| formula | symmetry | theory | theoretical density [g/cm^3] | mean NN distance [Å] | lattice constant a [Å] | length of lattice vector c [Å] | d_avg (Ni site to first-shell neighbours) [Å] |
|---|---|---|---|---|---|---|---|
| Ti3Ni5Al2 | P4/mmm, #123 | DFT (r2SCAN) | 6.378 | 2.541 | 2.933 | 14.87 | 2.641 |